Formula & Space group & Case & Functional & Remark & Result \\
\hline
SnAg$_{5}$Sc$_{6}$(001) surface & Immm & 21.7 Å film & HSE06 & - & average DOS within approximately ±0.2 eV of the Fermi level 0.619 states/eV per atom \\
TlMg$_{2}$(10-10) surface & P-62m & 14.1 Å film & rVV10+SOC & doubtful & average DOS within approximately ±0.2 eV of the Fermi level 0.404 states/eV per atom \\
PtCuSb(010) surface & Cmce & 12.0 Å film & r²SCAN & - & average DOS within approximately ±0.2 eV of the Fermi level 0.496 states/eV per atom \\
Pt$_{2}$YMg & - & (110)-oriented film, about 7 Å thick, with Cd for the outermost Mg & HSE06 & - & average DOS within approximately ±0.2 eV of the Fermi level 0.218 states/eV per atom \\
WScO$_{4}$(010) surface & Cmmm & 6.9 Å film & MS-PBEl & - & average DOS within approximately ±0.2 eV of the Fermi level 0.563 states/eV per atom \\
gamma′-trinickel aluminide(311) surface & - & 6.4 Å film & LDA & - & average DOS within approximately ±0.2 eV of the Fermi level 1.180 states/eV per atom; spin polarisation near the Fermi level -29.05 %; largest single-site spin moment (m$_{max}$) 0.285 Bohr magnetons \\
VNi3 & - & (10-10) film, about 8 Å thick & r²SCAN & - & average DOS within approximately ±0.2 eV of the Fermi level 0.685 states/eV per atom \\
Ni$_{4}$YSb$_{2}$(001) surface & P4$_{2}$/mnm & 10.0 Å film & HSE06 & - & average DOS within approximately ±0.2 eV of the Fermi level 0.614 states/eV per atom \\
Al$_{2}$NiSr & R3m & - & r2SCAN+rVV10 & - & average DOS within approximately ±0.2 eV of the Fermi level 0.600 states/eV per atom; mean Fermi velocity ⟨v$_{F}$⟩ 4.370 10⁵ m/s \\
AlCu$_{5}$Pt$_{4}$ & P-1 & - & r²SCAN & - & average DOS within approximately ±0.2 eV of the Fermi level 0.318 states/eV per atom \\
Co4Cu3 & R-3m & (11-20) surface, 4.9 Å film & r²SCAN & - & average DOS within approximately ±0.2 eV of the Fermi level 0.587 states/eV per atom; spin polarisation near the Fermi level -55.95 %; largest single-site spin moment (m$_{max}$) 2.098 Bohr magnetons \\
PtY$_{2}$Te & - & (11-20)-oriented film, about 12 Å thick (on the ordered crystal's own axes), with Ni for the outermost Pt & HSE06 & doubtful: the average over energy may be far from the value at the Fermi level itself, and can even change the other way & average DOS within approximately ±0.2 eV of the Fermi level 0.282 states/eV per atom \\